LiBaTmCl<sub>6</sub> in P-31c, #163 by r2SCAN+rVV10 (remark: 4f levels left out) -> calculated smallest direct gap 6.05 eV
Y2Ni3Si in R-3m by r²SCAN -> volume per atom 15.4 Å³ per atom